{"formula": "bixbyite In2O3", "sg": "Ia-3", "case": "Ge on In's site next to interstitial F, charge +1, spin 1/2, on the In site with 6 O at a mean 2.18 Å, about C1 symmetry, nucleus: In with 6 O at 2.12 to 2.31 Å, 4.45 Å from the atom with the most spin", "xc": "DD-PBE0 on HSE06 geometries", "remark": "a lower, rearranged state exists", "CQ(¹¹⁵In) [MHz]": 177, "integrated spin magnetization in the atom's Voronoi volume [electrons]": 0.002}
{"formula": "GaInO4Zn", "sg": "P2/m", "case": "pair made of a Zn-on-Ga antisite and Al substituting for Ga, Ga and Zn ordered in rows, charge 0, spin 1/2, about Cs symmetry, nucleus: In with 6 O at 2.15 to 2.23 Å, 4.42 Å from the atom with the most spin, mean of 2 alike", "xc": "HSE06", "remark": "the sign means little, as η is near 1", "CQ(¹¹⁵In) [MHz]": 153, "EFG asymmetry parameter η": 0.91}